With DFT (r2SCAN), we obtain for EuNaPO4 [#82] a magnetic moment of 1.00 μB per atom.
With DFT (PBE), we obtain for IrSc2 [#70] a magnetic moment of 0.00 μB per atom.
With DFT (r2SCAN), we obtain for Be2NaBO3F2 [#146] a magnetic moment of 0.00 μB per atom.
Calculations on WO5P [#62] with r2SCAN+rVV10 (remark: the magnetic order is undecided) yield a magnetic moment of 0.14 μB per atom.
With r2SCAN+rVV10, we obtain for BiCaLi [#129] a magnetic moment of 0.00 μB per atom.
With DFT (r2SCAN), we obtain for Fe3Ni8S12 [#162] a magnetic moment of 0.26 μB per atom.
With DFT (r2SCAN), we obtain for AgK2F5 [#5] a magnetic moment of 0.00 μB per atom.
With DFT (r2SCAN), we obtain for KC9 [R-3m] a magnetic moment of 0.00 μB per atom.
Calculations on PbCa2O4 [#55] with r2SCAN+rVV10 yield a magnetic moment of 0.00 μB per atom.
Calculations on Zn8Hf4La [#191] with DFT (r2SCAN) yield a magnetic moment of 0.00 μB per atom.
Calculations on CuPaSi [#194] with DFT (r2SCAN) yield a magnetic moment of 0.00 μB per atom.
With HSEsol, we obtain for Cs2GeI2Br4 [#123] a magnetic moment of 0.00 μB per atom.
Calculations on BiPt2La5 [#140] with DFT (PBE) yield a magnetic moment of 0.00 μB per atom.
With r2SCAN+D4, we obtain for GeI2Br [#12] a magnetic moment of 0.00 μB per atom.
With DFT (PBE), we obtain for Bi4RuBr2 [#87] a magnetic moment of 0.00 μB per atom.
Calculations on AuLu2LiO4 [#160] with hybrid DFT (HSE06) yield a magnetic moment of 0.00 μB per atom.
With DFT (r2SCAN), we obtain for LiCu3Se3 [R-3m] a magnetic moment of 0.00 μB per atom.
With r2SCAN+rVV10, we obtain for PtLaBr [#129] a magnetic moment of 0.00 μB per atom.
With DFT (r2SCAN), we obtain for PdFe3Ti4 [#229] a magnetic moment of 0.14 μB per atom.
With r2SCAN+rVV10, we obtain for AuInSe2 [P-421m] a magnetic moment of 0.00 μB per atom.
Calculations on Ni3O4H [#74] with r2SCAN+U yield a magnetic moment of 0.00 μB per atom.
With DFT (r2SCAN), we obtain for AuLi2F5 [#2] a magnetic moment of 0.00 μB per atom.
With DFT (r2SCAN), we obtain for Pr2LiS2F3 [#71] (remark: 4f moments left out) a magnetic moment of 0.00 μB per atom.
Calculations on LiPO2F2 [Cc] with PBE0 yield a magnetic moment of 0.00 μB per atom.